Calculated properties

| Formula | Symmetry | System | Method | Remark | Result | expt. |
|---|---|---|---|---|---|---|
| Y$_6$AsPTe$_4$ | P2/m, no. 10 | 1/1 SL | MACE-MPA-0 (machine-learned potential) | - | volume 27.3 Å³ per atom | - |
| Zr$_2$TiSnS$_2$Se$_6$ | Cm, no. 8 | 2/2 SL | BEEF-vdW | - | density of states within about 0.4 eV of the Fermi level 0.186 states/eV per atom | - |
| Sc$_4$Ag$_2$MgCu | Amm2, no. 38 | 1/1 SL | r2SCAN meta-GGA | - | volume 19.9 Å³ per atom | - |
| BaCaZn2Bi2H2 | Pm | 2 + 2 superlattice | r2SCAN meta-GGA | - | formation energy -0.61 eV per atom | - |
| La2FeIrPd2Sb4 | P4mm | 1 + 1 superlattice | r2SCAN meta-GGA | - | formation energy -0.77 eV per atom | - |
| SrO | P6$_3$/mmc, no. 194 | - | PET-OMAD-S (machine-learned potential) | - | elastic constant C44 35.96 GPa; Poisson's ratio (Hill average) 0.264; longitudinal speed of sound in a polycrystal 5.403 km/s; transverse speed of sound in a polycrystal 3.059 km/s; elastic Debye temperature 397.5 K | SrO (Fm-3m): Poisson's ratio 0.212 (300 K, Hill average of single-crystal elastic constants), longitudinal speed of sound 5.761 km/s (240 K, Hill average of single-crystal elastic constants), transverse speed of sound 3.43 km/s (300 K, Hill average of single-crystal elastic constants); SrO (rock salt, Fm-3m): Debye temperature 437.8 K (298 K, from elastic constants, Hill average of single-crystal elastic constants, ultrasonic pulse) |
| SrLaAu$_4$Sn$_4$ | P4/nmm, no. 129 | 2/2 SL | PET-MAD-S 1.6 (machine-learned potential) | - | formation energy -0.60 eV per atom | - |
| Hg$_2$OTe | I-42d, no. 122 | - | r2SCAN meta-GGA | - | density 8.998 g/cm³; mean distance to the nearest neighbour 2.431 Å; lattice constant a 5.861 Å; lattice constant c 11.71 Å; mean distance from Hg to its 2 nearest neighbours 2.294 Å | - |
| PdAgAuSe | C2/m | 2 + 2 superlattice | TPSS | doubtful: it includes the strain energy of another functional's geometry | formation energy 0.00 eV per atom | - |
| MgTe | Fm-3m | - | DFT (PBEsol) | - | median energy of the optical transitions 4.229 eV | - |
| Nb2Fe3Pt3 | Pmmm | - | MACE-MPA-0 (machine-learned potential) | - | formation energy -0.37 eV per atom | - |
| ordered MgSn$_{0.5}$Ge$_{0.5}$O$_3$ | C2/m, no. 12 | 1/1 SL | DFT (PBEsol) | - | volume 10.0 Å³ per atom | - |
| rock-salt ZnO | Fm-3m | - | PBEsol+D3(BJ) | - | shear modulus (Hill average) 76.92 GPa; Young's modulus (Hill average) 204.5 GPa; elastic constant C11 287.8 GPa; elastic constant C12 155.4 GPa; elastic constant C44 85.01 GPa; Poisson's ratio (Hill average) 0.329 | ZnO (P63mc): Young's modulus 124 GPa (298 K); ZnO (hexagonal, P63mc): shear modulus 45 GPa (293 K, polycrystal average from single-crystal data); ZnO (wurtzite, P63mc): Poisson's ratio 0.356 (single crystal, average computed from measured stiffnesses) |
| ordered Hf$_2$CrZn$_{0.5}$Cd$_{0.5}$ | Pmmm, no. 47 | 1/1 SL | DFT (PBEsol) | - | bulk modulus 130 GPa | - |
| Te$_2$As$_2$S | - | two-dimensional (2D) nanosheet, parallel bilayer, Te-on-S stacking | rVV10 | - | electron affinity 4.40 eV | - |
| In$_2$Au$_4$BiSb | Amm2, no. 38 | 2/2 SL | DFT (PBEsol) | - | formation energy -0.13 eV per atom | - |
| ordered ZrSi$_{0.5}$Ge$_{0.5}$ | Pmc2$_1$, no. 26 | 1/1 SL | DFT (PBEsol) | - | formation energy -0.96 eV per atom | - |
| hexagonal Br4H2LuSc | P-6m2, No. 187 | superlattice with a 1 + 1 repeat | HSEsol | - | calculated band gap 3.69 eV | - |
| NbRuCoPt | Pmmm, no. 47 | - | OFR2 | doubtful: it includes the strain energy of another functional's geometry | formation energy -0.38 eV per atom | - |
| AuAlS2 | P3m1 | - | r2SCAN meta-GGA | - | volume 18.2 Å³ per atom | - |
| Ir$_2$Pb$_3$ | P-3m1, no. 164 | - | PET-OMAD-S (machine-learned potential) | - | formation energy 0.34 eV per atom | - |
| In$_3$Ga$_3$P$_4$As$_2$ | C222, no. 21 | 2/2 SL | r2SCAN meta-GGA | - | formation energy -0.41 eV per atom | - |
| Sr2Ni4GaGe | P21/m | 2 + 2 superlattice | PET-OMat-S (machine-learned potential) | - | bulk modulus 57 GPa | - |
| SiP | - | two-dimensional (2D) nanosheet, 2L, parallel orientation, P eclipsing P | HSE06+D3 | - | calculated band gap 1.84 eV | - |
| FeCo4Pt | Amm2 | - | GAM | - | density of states within about 0.4 eV of the Fermi level 1.031 states/eV per atom; spin polarisation near the Fermi level -73.52 %; largest spin moment on one atom 2.873 μB | - |
| BaPdRuGe$_2$ | I-4m2, no. 119 | - | DFT (PBEsol) | - | volume 20.7 Å³ per atom | - |
| BaSi$_2$ | P6/mmm, no. 191 | - | DFT (PBEsol) | - | density of states within about 0.4 eV of the Fermi level 0.518 states/eV per atom; shear modulus (Hill average) 28.78 GPa; Young's modulus (Hill average) 73.76 GPa; elastic constant C11 84.33 GPa; elastic constant C12 53.91 GPa; elastic constant C13 32.94 GPa | - |
| rock-salt ScN | - | - | DFT-LDA | - | density of states within about 0.4 eV of the Fermi level 0.043 states/eV per atom | - |
| ordered Sr$_{0.5}$Ca$_{0.5}$AgP | P-3m1, no. 164 | - | HSE06 hybrid DFT | - | formation energy -0.81 eV per atom | - |
| B2 VRu | Pm-3m | - | SCAN+rVV10 | - | calculated band gap 0.00 eV | band gap 0 eV (CsCl type, a metal, no gap) |
| AgInS2 | R3m | - | AM05 | - | density of states within about 0.4 eV of the Fermi level 0.170 states/eV per atom | - |
| PdPtB | P2/m, no. 10 | 2/2 SL | DFT (PBEsol) | - | bulk modulus 221 GPa | - |